DFT results

At the a learned potential, in random cells that it relaxed and DFT didn't level, Tl₂Pb₂Te₃ (Fdd2) (pair: Pb Tl) shows an ordering energy ΔE_ord from a machine-learned interatomic potential, in cells optimised with that potential and not with DFT of 15 meV/atom. According to a learned potential, in random cells that it relaxed and DFT didn't, Li2CoSnO4 (P2/c) (pair: Co Li) has an ordering energy ΔE_ord from a machine-learned interatomic potential, in cells optimised with that potential and not with DFT of 20 meV/atom. At the a learned potential, in random cells that it relaxed and DFT didn't level, Rh₂CuIn (Fm-3m) (pair: Cu In) shows an ordering energy ΔE_ord from a machine-learned interatomic potential, in cells optimised with that potential and not with DFT of 29 meV/atom. At the a learned potential, in random cells that it relaxed and DFT didn't level, Heusler Fe₂VAl (pair: Al V) shows an ordering energy ΔE_ord from a machine-learned interatomic potential, in cells optimised with that potential and not with DFT of 62 meV/atom.